DFT results

| formula | symmetry | system | method | remark | result |
|---|---|---|---|---|---|
| reaction [MoO$_{2}$(O$_{2}$)(H$_{2}$O)$_{2}$](aq) ⇌ [MoO$_{2}$(O$_{2}$)(OH)]⁻(aq) + H$_{2}$O + H⁺(aq) | - | ligand, in any protonation state: peroxide | r2SCAN-D4/SMD//B3LYP-D4 with 12 explicit outer waters | the same calculation in ωB97M-V/SMD missed its lab check; the method's mean absolute error on like measurements is 2.6 log units | pK_a at 25 °C 1.9 |
| gas-phase reaction GaCl3(NMe3) → GaCl3 + NMe3 | - | - | r2SCAN-D4//PBE0-D3(BJ) | this method missed its lab check | bond strength as the dissociation enthalpy at T = 298 K 158.5 kJ mol⁻¹ |
| triclinic ordered Hf$_{0.5}$Zr$_{0.5}$O$_{2}$ | P$\bar{1}$, triclinic | substitutional P on the Hf site ($\mathrm{P_{Hf}}$), chemically ordered alloy | r2SCAN | - | Q$_{Bader}$(P), q = +1 3.85 e; Q$_{Bader}$(P), q = -1 2.33 e |
| reaction Ru(Me-amd)2(CO)2* + H* → Ru(Me-amd)(CO)2* + HMe-amd* on Ru(10-11) | - | HMe-amd: N,N'-dimethylacetamidine, Me-amd: N,N'-dimethylacetamidinate | rev-vdW-DF2 | this method puts whole depositions too far uphill | ΔE of reaction with adsorbates at infinite separation -0.75 eV |
| breaking of the Si-O bond in a cluster model of SiO$_{2}$, Si(OH)$_{3}$-OSi(OH)$_{3}$, on reaction with H$_{2}$F$_{3}$⁻ in the aqueous phase | - | associative pathway, 3 additional explicit waters, etchant concentration 1 mol/L | ωB97M-V/SMD//B3LYP-D4 | this method missed its lab check | effective activation Gibbs energy at 25 °C (maximum rise above the lowest preceding minimum, reactants included) 35.8 kJ mol⁻¹; base-10 logarithm of the per-bond Eyring rate in s⁻¹ at 25 °C and an etchant concentration of 1 mol L⁻¹ 6.5; log10 of the bimolecular Eyring rate constant per bond (L mol⁻¹ s⁻¹, 25 °C, dilute limit) 7.2 |
| gaseous Pd(hfac)2 | - | name: bis(hexafluoroacetylacetonato)palladium | B2GP-PLYP-D3(BJ)//ωB97X-D3(BJ) | not checked against measurements | vertical ionization potential 9.96 eV; adiabatic IE 9.60 eV; vertical EA 1.86 eV; EA_ad 2.80 eV; negative-ion vertical detachment energy 4.15 eV |
| bare AlN(10$\bar{1}$0) surface | - | reaction In (adatom) + Al (top layer) → In (top layer) + Al (adatom) (incorporation of an adatom), slab model with a 1.23 nm² lateral cell | ωB97M-V//r2SCAN+rVV10 | not checked against measurements; includes a rearrangement of the surface | incorporation energy (negative if favourable) 2.35 eV |
| amorphous In-Ga-O with In:Ga = 2:1 | - | O atom (bonded to 3 In and 1 Ga at 1.88 to 2.35 Å) (the higher in coupling of 2 such), non-defective cell, melt-quench realization 2 | LAK on r2SCAN geometries | such values missed their lab check; a learned potential made the glass | ¹⁷O QCC (C_Q) 3.22 MHz |